[r2SCAN+rVV10] OH-functionalized amorphous SiO2 (4.1 groups/nm²), reaction O-H* + O-Sn(OH)3* → (O)2Sn(OH)2* + H2O (condensation; following O-H* + SnCl4 → O-SnCl3* + HCl and then O-SnCl3* + H2O → O-SnCl2(OH)* + HCl and then O-SnCl2(OH)* + H2O → O-SnCl(OH)2* + HCl and then O-SnCl(OH)2* + H2O → O-Sn(OH)3* + HCl; the grafted Sn is bonded to one O and one OH of the surface), 1.45 nm² supercell (remark: not checked against measurements; one patch of a glass that a learned potential made): Ea = 0.34 eV, E(TS) − E(adsorbed products) = 0.68 eV, effective activation barrier E_eff (maximum height of any state above any preceding state, desorption included) = 0.92 eV
[PBEsol on rescaled r2SCAN geometries] gold dialuminide in Fm-3m, free-standing 2.9 nm thick (100) film, atomic layers: 19, termination: Al on both faces (remark: not checked against measurements): per-atom excess energy E_exc vs. bulk (0 K, extra atoms vs. Al metal) = 0.127 eV atom⁻¹, 0 K surface excess energy per nominal area with a metallic Al reservoir for off-stoichiometric atoms = 1.64 J m⁻²
[DFT-HSE06] monoclinic HfO2 in P21/c, Sc on Hf's site next to Ta on Hf's site, charge -1, spin 1/2, about C1 symmetry, nucleus: Ta with 7 O at 2.01 to 2.24 Å, part of the defect and with the most spin (remark: transition-metal guests' couplings missed their lab check; the orbital term is left out, and may be large; the isotropic part lacks core polarization; in a test radical the isotropic part was over 25% off the all-electron value): dipolar hyperfine coupling constant of ¹⁸¹Ta (T in A∥ = a_iso + 2T) = -70.6 MHz
[DFT-HSE06] CaF2 in Fm-3m, interstitial Cr, with the pure elements as reservoirs (remark: a lower state may be missing; a hybrid suits this metal reservoir poorly; not checked against measurements): E_form at the VBM (q = -3) = 32.62 eV, E_form at the VBM (q = -4) = 42.04 eV
[rev-vdW-DF2] reaction CH3OH* → CH3* + OH* on Ru(10-15) precovered with 1.8 PhEt per nm², 1.69 nm² cell, PhEt: ethylbenzene (remark: not checked against measurements): reaction energy E_rxn, non-interacting separate adsorbates = -1.35 eV
[r2SCAN + Kubo-Greenwood on PBEsol geometries] trichromium silicide in Pm-3n, randomly placed Si atoms on Cr sites, defect concentration 8% on the Cr sublattice, 6.2 per 100 sites overall, FM starting configuration, frozen lattice, orientationally averaged (remark: some moments ended antiparallel, which may not be the lowest order; this functional tends to overestimate metals' moments): residual resistivity ρ_↑ of the spin channel parallel to the initial magnetic moments = 150 micro-ohm cm, spin-down residual resistivity (spin antiparallel to the initial moments) = 160 micro-ohm cm
[DFT-r2SCAN] α-aluminum(III) oxide, Zn–Zr defect pair (Zn_Al–Zr_Al), charge state 0: average Bader charge of 2 O atoms 4.6 Å from the defect center = -1.68 e
[binary-encounter-Bethe (BEB) theory on G0W0 levels//ωB97X-D3(BJ)] gaseous InMe2(iPr-amd), name: (N,N'-diisopropylacetamidinato)dimethylindium (remark: this method missed its lab check): total electron ionization (EI) cross-section maximum = 38.9 Å²
[PBEsol on HSE06 geometries] 4H-carborundum, defect pair of a C-on-Si antisite and substitutional vanadium on the Si site, 4H polytype, charge 0, spin 1/2, on the quasi-cubic site of Si and the quasi-cubic site of Si, about C1 symmetry, nucleus: Si with 4 C at 1.87 to 1.89 Å, 3.06 Å from the atom with the most spin (remark: the isotropic part lacks core polarization): ²⁹Si isotropic hf coupling (Axx + Ayy + Azz)/3 = -46.1 MHz, axial component b of the ²⁹Si hyperfine tensor (A∥ = a + 2b) = -1.93 MHz
[rev-vdW-DF2] reaction Al(N(CH3)2)(Me-amd)* → Al(Me-amd)* + N(CH3)2* on Al-terminated NiAl(100), Me-amd: N,N'-dimethylacetamidinate (remark: this method puts whole depositions too far uphill): reaction energy E_rxn, non-interacting separate adsorbates = -0.25 eV
[HSE06 ΔSCF on r2SCAN+rVV10 geometries] hydroxylated monoclinic ZrO2(001) surface (7.5 bridging OH/nm²), O atom (in C4H13HfN2O; bonded to H and Hf, and to Zr of the surface) of the adsorbed product of the step O-Hf(NMe2)3* + H2O → O-Hf(NMe2)2(OH)* + HNMe2 (earlier: Hf(NMe2)4 binds at O-H and loses NMe2 as HNMe2), areal coverage of 0.93 per square nanometer (remark: not checked against measurements; the product may have lower forms): XPS chemical shift of O 1s vs. O bonded to 2 H in H2O(g) = -3.16 eV
[rev-vdW-DF2] the transition state for diffusion of O into the Co/Si-terminated CoSi(100) surface, the most weakly bound atom of an adsorbed layer of 10.3 O atoms/nm² (8 per cell), with the others left on the surface, between its most stable site up to 2.15 Å deep and that 2.15 to 4.3 Å deep: magnitude of the largest host-atom displacement from all O in the simulation cell = 0.63 Å, E_strain of the host lattice (whole cell, due to all O atoms) = 4.36 eV
[RPBE//rev-vdW-DF2] the reaction Si2H6* → SiH3SiH2* + H* on Ni/Si-terminated NiSi(111) precovered with 1.9 dmap per nm², 1.54 nm² cell, dmap: 1-dimethylamino-2-propoxide (remark: the layer rearranges into a lower form than its reference; the layer has a lower arrangement that the search missed; the surface itself rearranges): reverse barrier height, Eb,rev, from products at infinite separation on the surface = 1.32 eV
[r2SCAN with semicore states] amorphous oxide of In and Ga in the atomic ratio 1:5, O atom (bonded to 3 Ga at 1.82 to 1.94 Å), pristine, quenched model 6 (remark: such values missed their lab check; a learned potential made the glass): ¹⁷O quadrupolar coupling constant C_Q = 5.99 MHz
[r2SCAN+rVV10 on rev-vdW-DF2 geometries] clean MgO(100), ordered monolayer of the carboxylic acid C13H26O2 (R-COOH → RCOO* + H*, R = dodecyl, H* on a surface anion), surface density 3.79 molecules per nm², 1 in each cell (remark: this kind of calculation missed its lab check; such changes were mostly too negative): work function change upon coating (vacuum level shift, no band bending) = 0.94 eV
[LC-ωPBE-D3(BJ)/SMD//B3LYP-D4 with no outer waters] reaction [Sn(C2H3O2)(OH)3(H2O)2] + C2H4O2 ⇌ [Sn(C2H3O2)2(OH)2(H2O)2] + H2O in aqueous solution, ligand, in any protonation state: acetate (remark: not checked against measurements, and ωB97M-V/SMD's mean absolute error on binding constants is 9.3 log units): log Keq at 25 °C = 2.2
[r2SCAN+rVV10] dicobalt hexacarbonyl tert-butylacetylene adsorbed on bare Ti(0001), coverage 0.84 per nm², intact (remark: this method missed its lab check; partly dissociated, with a bond stretched by over 18%; may include a change of the slab's magnetic state; the slab's magnetism is unchecked; the slab's magnetism is probably much exaggerated; at best metastable, as a reacted form is lower in r2SCAN+rVV10): adsorption energy E_ads (negative = exothermic) = -13.83 eV
[r2SCAN + one-dimensional multiphonon theory with HSE06 coupling] rutile GeO2 in P42/mnm, W on Ge's site, net spin 1 μB at charge +1 and 2 μB at charge 0 (remark: one charge would lose its carrier to a band; other routes probably dominate; such values missed their lab check badly, and real capture can be far faster): hole-capture cross section of the 0 charge state at 300 K, direct multiphonon process = 1.4e-24 cm²
[PBEsol on r2SCAN geometries] TaN in P-6m2, dissolved Sn, rich limits set by the pure elements or spontaneous vacancies, ignoring other compounds (remark: the same calculation in r2SCAN missed its lab check; may not be converged with the cell's size; this route is in doubt): activation energy for N-vacancy-mediated diffusion at equilibrium under Ta-rich conditions, referenced to the most stable site = 10.46 eV, equilibrium activation energy Q for diffusion via N vacancies in the N-rich limit, measured from its lowest-energy site = 18.47 eV
[DFT-r2SCAN] cobalt disilicide in Fm-3m, Be diffusing by the vacancy mechanism, substituting for Si, as a complex with a vacant Si site (remark: not checked against measurements): vacancy–solute binding energy, positive for attraction = 0.04 eV
[LAK + Landauer transport] Cu-doped Σ3 (112)[1-10] symmetric tilt grain boundary of fcc Rh, substitutional at Rh site, 1.41 solute atoms/nm² (remark: the same calculation in r2SCAN missed its lab check on pure metals' clean boundaries; may not be converged): excess specific resistance relative to the clean boundary = 0.033 fΩ m², AR = 0.381 fΩ m², ⟨R⟩, average electron reflection probability = 47.0 %, specific Landauer conductance (per unit area) = 1.236 ×10¹⁵ S/m²
[r2SCAN+rVV10//rev-vdW-DF2] Si2H6 decomposition (Si2H6* → 2 SiH3*) on Si-terminated tetragonal WSi2(112) predosed with 12.9 O per nm², surface cell area 1.24 nm² (remark: the same calculation in rev-vdW-DF2 missed its lab check on clean surfaces' barriers; the surface itself rearranges; may include a further rebuilding of the surface; only an estimate, as no saddle converged; it binds differently on the clean surface): ΔETS relative to the clean surface (gas-phase reference for both) = 2.39 eV
[HSE06-D3(BJ)//r2SCAN+rVV10] Si0.5Ge0.5(100), with OH on each dimer's Si and H on its Ge, on alternate sides of the row, etch step (*Ge)2(*GeH)Si(OH) + HF(g) → (*Ge)(*GeH)SiF(OH) + *GeH (HF breaking the Si-Ge back bond), at the Si that starts bonded to O at 1.66, Ge at 2.38, Ge at 2.39 and Ge at 2.46 Å, whose 2.38 Å bond breaks, 1.22 nm² cell (remark: not checked against measurements; one random arrangement of the alloy): pre-reaction adsorption energy (negative = favorable) = -0.64 eV, energy of the product state with respect to the non-interacting reactants = -0.52 eV, reaction energy from separated reactants to product at the most favorable site found = -0.68 eV
[rev-vdW-DF2] *HCHO → *CH2 + *O on (CH3)3CN*-precovered Mo(110), 2.9 (CH3)3CN* nm⁻², surface cell area 1.75 nm² (remark: this method missed its lab check on clean surfaces' barriers): barrier height from the adsorbed reactant to the transition state = 0.43 eV, reverse barrier height, Eb,rev, from products at infinite separation on the surface = 2.15 eV
[DFT-HSE06] C replacing O, plus added H, near the interface of an amorphous Al2O3 layer on amorphous InGaZnO4, depth in a-InGaZnO4 = 0.1 Å, relative to interface 2 (remark: one site in one model; includes a wider rearrangement of the stack; an unsure charge correction; its depth differs with its charge; the passivant doesn't stay bonded at the defect; not checked against measurements): binding energy Eb referenced to an isolated H atom, positive for a bound state, for the Fermi level at the valence band maximum of amorphous InGaZnO4 = 5.19 eV, energy gain on capture of a free H atom (positive if bound), Fermi level at the centre of the a-InGaZnO4 gap = 3.88 eV
[rev-vdW-DF2] bare tetragonal SrTiO3(001), SrO-ended, ordered monolayer of the thiol C12H26S (R-SH → RS* + H*, R = dodecyl, H* on a surface anion) (remark: this kind of calculation missed its lab check; at one density or more, protons moved, so the layer isn't quite the equation's product): packing density with the lower energy per molecule (3.3 vs. 4.95) = 3.30 molecules/nm²
[HSE06 on r2SCAN geometries] amorphous In-Ga-Zn oxide (In:Ga:Zn = 1:4:1), O atom (bonded to 1 In and 2 Ga; 2.91 Å from the defect) at an O vacancy holding one H (charge -1; as H on metal; the missing O was bonded to 1 In, 2 Ga and 1 Zn; nearest metals Zn at 2.1 Å, In at 2.2 Å, Ga at 2.2 Å, Ga at 2.8 Å and Zn at 3.1 Å) (remark: such values missed their lab check; a learned potential made the glass; it may ionize in a larger cell; metals trap two of the electrons, and in HSE06 such forms are almost never as stable as charge +1): ¹⁷O quadrupolar coupling constant C_Q = 6.34 MHz
[r2SCAN with semicore states] amorphous In-Ga-Zn-O (In:Ga:Zn = 5:1:6), O atom (bonded to 1 In and 2 Zn at 1.88 to 2.12 Å), pristine, quenched model 6 (remark: such values missed their lab check; a learned potential made the glass): ¹⁷O quadrupolar coupling constant C_Q = 3.46 MHz
[HSE06 on r2SCAN geometries] amorphous Ga-Zn oxide (Ga:Zn = 1:1), Ga atom (bonded to 4 O; 3.98 Å from the defect) at an O vacancy holding two H (charge +2; as one H on metal and a hydroxyl; the missing O was bonded to 2 Ga and 1 Zn; nearest metals Ga at 1.7 Å, Ga at 1.9 Å, Zn at 2.3 Å, Zn at 2.7 Å and Ga at 3.4 Å) (remark: such values missed their lab check; a learned potential made the glass): nuclear quadrupole coupling constant C_Q of ⁷¹Ga = -10.0 MHz
[transition-state theory on rev-vdW-DF2//r2SCAN+rVV10] β-Si3N4(0001) with 6.0 NH2 and 6.0 NH per nm², reaction N-WCl4* + NH3 + NH3 → N-WCl3(NH2)* + NH3·HCl (co-reactant's ligand exchange; following N-H* + WCl5 → N-WCl4* + HCl; the grafted W is bonded to one N of the surface; one surface proton has also moved), 1.50 nm² cell (remark: r2SCAN+rVV10 missed its lab check on barriers; the products lie above the transition state): log10 k_ads→TS (k in s⁻¹) at 100 °C = -2.0, log10 k_ads→TS (k in s⁻¹) at 200 °C = 1.0, log10 k_ads→TS (k in s⁻¹) at 300 °C = 2.9, log10 k_ads→TS (k in s⁻¹) at 400 °C = 4.3
[r2SCAN+rVV10] one C atom on free-standing pristine monolayer h-BN, at the transition state for passing through (remark: bonds of the sheet break open): out-of-plane distance from the sheet's midplane = 1.15 Å, Bader charge on C = -0.30 e, on-site magnetic moment of C within the PAW radius = 0.06 Bohr magnetons, minimum interatomic distance d_min between guest carbon and the sheet's nitrogen = 1.32 Å, minimum interatomic distance d_min between guest carbon and the sheet's boron = 1.54 Å, maximum displacement magnitude u_max among sheet atoms = 1.58 Å
[DFT-HSE06] zinc monoxide, Ag–Li defect pair (Ag_Zn–Li_Zn), most stable geometry for each charge state (remark: it may have changed its form; not checked against measurements): Fermi level above EV at which the stable charge state changes between 0 and -1, with +2% biaxial strain in the (001) plane = 0.724 eV